Calculated properties

When cobalt at a Σ5 (001) twist grain boundary in face-centered cubic rhodium (on Rh sites, solute coverage 1.38 atoms/nm²) is calculated with DFT (r2SCAN), the minimum Co–Rh separation is 2.62 Å, the net Bader charge of the Co solute atom is 0.49 e, the normal expansion relative to the clean grain boundary is -0.02 Å and the local magnetic moment on the Co solute is 2.15 μB.